First-principles data

We ran DFT (r2SCAN) on Sc₃AgIn₂ (space group No. 164) and found that its lattice constant a is 4.963 Å, its lattice constant c is 12.17 Å, its density is 6.042 g/cm³, its mean distance to the nearest neighbour is 2.983 Å and its shortest distance between two atoms is 2.953 Å.
We ran DFT (r2SCAN) on MgZrIrCo (space group No. 216) and found that its lattice constant a is 6.279 Å.
We ran DFT (r2SCAN) on Cd substituting for Al (site 1 of 3) in TiAl2 (space group Cmmm) (1 in 24) and found that its lattice constant a is 3.933 Å, its lattice constant b is 12.14 Å, its lattice constant c is 3.984 Å, its mean distance from the doped site to its 12 nearest neighbours is 2.850 Å and its change in volume per atom is 0.989 %.
When In5GaN6 (space group Cm) is calculated with DFT (r2SCAN), the lattice constant a is 12.81 Å, the lattice constant b is 3.481 Å, the lattice constant c is 8.260 Å and the β of the conventional cell is 104.8 °.
When Cu substituting for Fe in Na2FeSe2 (space group Ibam) (1 in 6) is calculated with hybrid DFT (HSE06) (remark: not the ground state), the lattice constant a is 6.710 Å, the lattice constant b is 11.91 Å, the lattice constant c is 5.894 Å, the mean distance from the doped site to its 4 nearest neighbours is 2.518 Å and the change in volume per atom is 1.028 %.
We ran DFT (r2SCAN) on ordered Sn₀.₅Ge₀.₁₂₅Si₀.₃₇₅ (space group No. 38) and found that its lattice constant a is 4.277 Å, its lattice constant b is 8.500 Å and its lattice constant c is 12.09 Å.
We ran hybrid DFT (HSE06) on BaTiS4 (space group C2/c) and found that its lattice constant a is 7.027 Å, its lattice constant b is 16.83 Å and its lattice constant c is 5.682 Å.
When Fe replacing Mn in ordered Zr₀.₅Ti₁.₅Mn (space group No. 123) (1 in every 8 substituted) is calculated with DFT (r2SCAN), the lattice constant a is 3.005 Å, the lattice constant c is 10.24 Å, the mean distance from the doped site to its 8 nearest neighbours is 2.564 Å and the change in volume per atom is -0.310 %.
When Cr substituting for Mg in Mg2VO4 (space group Fd-3m) (1 in 16) is calculated with DFT (r2SCAN), the lattice constant a is 8.327 Å, the mean distance from the doped site to its 6 nearest neighbours is 2.011 Å and the change in volume per atom is -0.006 %.
We ran DFT (r2SCAN) on FeCoHfSi₂ (space group No. 119) and found that its lattice constant a is 3.765 Å, its lattice constant c is 9.317 Å, its density is 8.786 g/cm³, its mean distance to the nearest neighbour is 2.349 Å and its shortest distance between two atoms is 2.209 Å.
We ran DFT (PBEsol) on Ge replacing Si (site 2 of 3) in TiNbNi₂Si₄ (space group No. 99) (1 in every 16 substituted) and found that its lattice constant a is 3.556 Å, its lattice constant c is 8.448 Å, its mean distance from the doped site to its 4 nearest neighbours is 2.370 Å and its change in volume per atom is 0.497 %.
We ran DFT (r2SCAN) on Rb3CrH6 (space group Fm-3m) and found that its lattice constant a is 8.831 Å.
When Ni₂PtF₈ (space group No. 12) is calculated with hybrid DFT (HSE06) (remark: not the ground state), the lattice constant a is 9.303 Å, the lattice constant b is 6.778 Å, the lattice constant c is 4.185 Å, the density is 5.847 g/cm³, the mean distance to the nearest neighbour is 1.947 Å and the β of the conventional cell is 91.71 °.
We ran DFT (r2SCAN) on Ta replacing Nb (site 2 of 2) in Ti₂HfNb₂C₅ (space group No. 160) (1 in every 8 substituted) and found that its lattice constant a is 3.155 Å, its lattice constant c is 38.50 Å, its mean distance from the doped site to its 6 nearest neighbours is 2.222 Å and its change in volume per atom is -0.060 %.
We ran DFT (r2SCAN) on SrHf₁₅C₁₆ (space group No. 229) and found that its lattice constant a is 9.351 Å.
We ran DFT (r2SCAN) on Mg₃CuAl₃Ge₂ (space group No. 189) and found that its lattice constant a is 6.678 Å, its lattice constant c is 4.018 Å, its density is 3.881 g/cm³, its mean distance to the nearest neighbour is 2.609 Å and its shortest distance between two atoms is 2.563 Å.